Calculated properties

the gas-phase reaction Hf(CH3)2Cp2 + cyclo[OSiH2OSiH2OSiH2OSiH2] → Hf(OSiH2OSiH2OSiH2OSiH2CH3)(CH3)Cp2, second reactant: a molecular model of a siloxane ring of four Si; surface modeled: silica by ωB97X-D3(BJ) => Hf-C distance (broken bond, in the product) 4.55 Å, Hf-C Mayer bond order (broken bond, in the product) 0.00, Hf-O distance (new bond in the product) 1.99 Å, Hf-O Mayer bond order (new bond in the product) 0.87, Si-C distance (new bond in the product) 1.86 Å, Si-C Mayer bond order (new bond in the product) 1.14
MoCp adsorbed on Si-terminated tetragonal MoSi2(112) by rev-vdW-DF2 (remark: this method missed its lab check) => formation energy (against Mo(s), CH4(g) and H2(g)) 3.36 eV
pair of neutral Ar and Cs atoms in vacuum, lowest-energy electronic solution found, vs. two non-interacting atoms by scalar-relativistic r²SCAN (remark: not checked against measurements) => interaction energy (0.6 Å apart) 1004.8 eV, interaction energy (0.7 Å apart) 611.3 eV, interaction energy (0.8 Å apart) 399.9 eV, interaction energy (0.9 Å apart) 272.9 eV, interaction energy (1 Å apart) 191.4 eV, interaction energy (1.1 Å apart) 135.2 eV
gas-phase dissociation Re(O)Me → ReMe + O by CCSD(T)//ωB97X-D3(BJ) (remark: not checked against measurements; some of this molecule's thresholds have a large triples correction; includes a large, rough spin-orbit shift) => bond dissociation energy at 0 K 6.44 eV
gas-phase dissociative electron attachment e⁻ + NiCl2(OMe2) → NiCl(OMe2)⁻ (as loosely held pieces) + Cl by B2GP-PLYP-D3(BJ)//ωB97X-D3(BJ) (remark: not checked against measurements; a ground state's spin is unsure) => thermochemical threshold energy at 0 K 3.38 eV
pair of neutral Si and Zr atoms in vacuum, lowest-energy state found, μ > 0 for Zr(δ+) polarity by scalar-relativistic r²SCAN => dipole moment (0.2 Å apart) -0.52 D, dipole moment (0.25 Å apart) -0.61 D, dipole moment (0.3 Å apart) -0.22 D, dipole moment (0.35 Å apart) 0.69 D, dipole moment (0.4 Å apart) 1.63 D, dipole moment (0.45 Å apart) 2.20 D
the gas-phase ion-pair formation e⁻ + Sc(NCO)3 → Sc(NCO)2⁺ + NCO⁻ + e⁻ by ωB97M-V//ωB97X-D3(BJ) (remark: not checked against measurements) => thermochemical threshold energy at 0 K 8.50 eV
H-terminated Ge(001)-(2×1) except at the reaction site, reaction Ge2H6(g) → GeH3* + GeH3* (dissociative adsorption; GeH3 goes to the Sn atom and GeH3 to the Ge atom) at the two atoms of one dimer (bare Ge and bare Sn), lateral cell area of 2.56 nm² by HSE06-D3(BJ)//r²SCAN+rVV10 with a ωB97M-V cluster correction (remark: not checked against measurements; other bonds change too; the product isn't quite the equation's) => reaction energy (from the separated reactants to the product) -0.59 eV
an O vacancy near the interface of amorphous Al2O3 on amorphous InGa3Zn2O8, 1.2 Å into the amorphous Al2O3 from interface 1, total charge 0, reaction: the O vacancy + H2 → 2 H on its cations by HISS (remark: one path at one site in one model; not checked against measurements) => forward barrier 0.53 eV
Si-rich a-SiN:H with 13 at.% H (Si52N56H16 model), reaction Si-N + H2O → Si-OH + H-N of one molecule with one Si-N bond, for one typical Si–N bond of length 1.75 Å, Si bound to 1 H and 3 N, departing N bound to 3 Si, Si–N–Si angles of 108° and 125° to this bond by transition-state theory on r²SCAN+rVV10 (remark: not checked against measurements; the glass is a bond-switching model; other bonds change too; the attacked bond doesn't fully break; no tunnelling or back reaction) => log10 of the prefactor in s⁻¹ (including the zero-point term, 900 °C) 13.4
gamma-TiH in P42/mmc by r²SCAN+rVV10//rev-vdW-DF2 (remark: not checked against measurements) => harmonic free energy of formation at 200 °C (from solid Ti and H2 gas at 1 bar) -0.248 eV/atom, harmonic free energy of formation at 300 °C (from solid Ti and H2 gas at 1 bar) -0.211 eV/atom, harmonic free energy of formation at 400 °C (from solid Ti and H2 gas at 1 bar) -0.174 eV/atom
pristine RuAl (110) facet, N atom (bonded to H, C and N) of intact adsorbed benzotriazole, adsorption density 1.00 nm⁻² by r²SCAN ΔSCF on r²SCAN+rVV10 geometries (remark: its lab check passed, but had no case like this) => core-level N 1s binding energy (from the Fermi level, calibrated to one measured line) 400.16 eV